Simulation summary

Q: What does SevenNet-l3i5 (machine-learned potential) give for Si_Ga (site 2 of 4) in InGa₄AlP₆ (space group Pmm2) (1/8 substitution)?
A: The energy of substitution is 0.55 eV.